Computed values

[r2SCAN] ordered K2Mg0.5Cd0.5Sn (space group P-6m2, No. 187): reflectance dip wavelength = 420 nm, minimum reflectance of the dip = 46 %
[r2SCAN] ZrFe4Al (space group F-43m, No. 216): reflectance dip wavelength = 430 nm, minimum reflectance of the dip = 47 %
[r2SCAN] La2PdAgAs2O2 (space group P-4m2, No. 115): reflectance dip wavelength = 720 nm, minimum reflectance of the dip = 12 %
[r2SCAN] Sr2AuIn3 (space group Fmmm, No. 69): reflectance dip wavelength = 420 nm, minimum reflectance of the dip = 39 %
[r²SCAN+rVV10] CsTl6Bi2 (space group P4/mmm, No. 123): reflectance dip wavelength = 690 nm, minimum reflectance of the dip = 56 %
[r2SCAN] MnFeNiSi (space group F-43m, No. 216): reflectance dip wavelength = 430 nm, minimum reflectance of the dip = 41 %
[r2SCAN] ScHfAs2 (space group I41/amd, No. 141): reflectance dip wavelength = 730 nm, minimum reflectance of the dip = 31 %
[r2SCAN] ZrTiCS (space group P-6m2, No. 187): reflectance dip wavelength = 440 nm, minimum reflectance of the dip = 32 %
[r2SCAN] MgHfIr2 (space group Fm-3m, No. 225): reflectance dip wavelength = 500 nm, minimum reflectance of the dip = 31 %
[r2SCAN] Sr2GaSi3 (space group Fmmm, No. 69): reflectance dip wavelength = 600 nm, minimum reflectance of the dip = 24 %
[r2SCAN] ScMgRu4Ga2 (space group P4/mmm): reflectance dip wavelength = 570 nm, minimum reflectance of the dip = 35 %
[r2SCAN] Ca3Y2ScSe6 (space group C2/m, No. 12): reflectance dip wavelength = 530 nm, minimum reflectance of the dip = 6 %
[r2SCAN] Sc6IrAg5 (space group Immm, No. 71): reflectance dip wavelength = 480 nm, minimum reflectance of the dip = 33 %
[r2SCAN] V2WRu (space group P4/mmm, No. 123): reflectance dip wavelength = 410 nm, minimum reflectance of the dip = 59 %
[r²SCAN+rVV10] RbV3Sb5 (space group P6/mmm): reflectance dip wavelength = 480 nm, minimum reflectance of the dip = 39 %
[r2SCAN] BaPtGa2 (space group Cmcm, No. 63): reflectance dip wavelength = 460 nm, minimum reflectance of the dip = 37 %